Computed values

trigonal Fe3B7O13I boracite by r²SCAN+U -> modulus of rigidity (G) 89 GPa, elastic modulus 223 GPa